La2AgAlSe5 in Cmc21; r2SCAN+rVV10; computed least direct gap 1.52 eV
C14H15FN4O4 in P-1; HSE06 hybrid DFT; computed least direct gap 4.16 eV; computed band gap with spin-orbit coupling 4.13 eV